First-principles data

Compound	System	Theory	Remark	Result
ZrCp(NMe2)3 adsorbed on bare monoclinic HfO2(-111)	not dissociated, surface concentration 0.76E14 cm-2	RPBE-D3//r²SCAN+rVV10	not checked against measurements	adsorbate binding energy E$_b$ (more negative = stronger binding) -2.29 eV
acetone adsorbed on amorphous SiO2 with 4.1 F per nm²	not dissociated, surface concentration 0.69E14 cm-2	rev-vdW-DF2//r²SCAN+rVV10	not checked against measurements; one small patch, and a learned potential made the glass; the surface is metastable, as it has a lower form; at best metastable, as a reacted form is lower in r2SCAN+rVV10	adsorbate binding energy E$_b$ (more negative = stronger binding) -0.54 eV
freestanding MoS$_2$ monolayer with adsorbed Si$_2$Cl$_6$	not dissociated, surface concentration 0.72E14 cm-2	rev-vdW-DF2//r²SCAN+rVV10	not checked against measurements	adsorbate binding energy E$_b$ (more negative = stronger binding) -0.46 eV
CH3NCH2 adsorbed on Al/Co-terminated CoAl(110)	-	optB88-vdW//rev-vdW-DF2	the same calculation in rev-vdW-DF2 missed its lab check	adsorption energy ΔE$_{ads}$ (exothermic negative) -1.88 eV; formation energy w.r.t. CH$_4$(g) + NH$_3$(g) + H$_2$(g) 1.16 eV
Si$_2$Cl$_6$ adsorbed on hydroxylated rutile SnO$_2$(110), with 4.7 terminal OH and 4.7 bridging OH per nm²	not dissociated, surface concentration 0.78E14 cm-2	RPBE-D3//r²SCAN+rVV10	not checked against measurements; depends on the slab's thickness; at best metastable, as a reacted form is lower in r2SCAN+rVV10	adsorbate binding energy E$_b$ (more negative = stronger binding) -0.51 eV
CoCp(CO)2 adsorbed on bare α-Al2O3(0001)	coverage 0.73 per nm², intact	rev-vdW-DF2//r²SCAN+rVV10	not checked against measurements	adsorbate binding energy E$_b$ (more negative = stronger binding) -1.38 eV
ZrCp(NMe2)3 adsorbed on bare Si(100), with buckled dimers (p(2×2))	coverage 0.85 per nm², intact	r²SCAN+rVV10	this method missed its lab check; partly dissociated, with a bond stretched by over 18%	adsorbate binding energy E$_b$ (more negative = stronger binding) -3.61 eV
Al(CH3CH(CH2)CH3)2Cl adsorbed on Al/Ni-terminated NiAl(110)	-	rev-vdW-DF2	this method missed its lab check	adsorption energy ΔE$_{ads}$ (exothermic negative) -1.54 eV; formation energy taking Al(s), CH$_4$(g), HCl(g) and H$_2$(g) as the reference states 2.47 eV
atomic F adsorbed on GaN(0001), with three Cl for every four top Ga atoms	at an adsorbate coverage of 0.95 per square nanometre	RPBE-D3//r²SCAN+rVV10	not checked against measurements; the slab has an unscreened polarization field; at best metastable, as a reacted form is lower in r2SCAN+rVV10	adsorbate binding energy E$_b$ (more negative = stronger binding) -2.39 eV; adsorption energy with respect to 1/2 F$_2$(g) -1.41 eV
AlMe3 adsorbed on β-Si3N4(0001) with 6.0 F and 6.0 NH per nm²	coverage 0.67 per nm², intact	r²SCAN+rVV10	not checked against measurements; counts from the monomer, though the vapour can be largely dimers; at best metastable, as a reacted form is lower in r2SCAN+rVV10	adsorbate binding energy E$_b$ (more negative = stronger binding) -0.73 eV
Si(nPr)(OMe)3 adsorbed on Mo(110), with half a layer of O in threefold hollows (2×1)	not dissociated, surface concentration 0.55E14 cm-2	rev-vdW-DF2	not checked against measurements	adsorbate binding energy E$_b$ (more negative = stronger binding) -1.48 eV
GaI3 adsorbed on bare Cu(111)	coverage 1.14 per nm², intact	r²SCAN+rVV10	this method missed its lab check; partly dissociated, with a bond stretched by over 18%; counts from the monomer, though the vapour can be largely dimers; at best metastable, as a reacted form is lower in r2SCAN+rVV10	adsorbate binding energy E$_b$ (more negative = stronger binding) -2.98 eV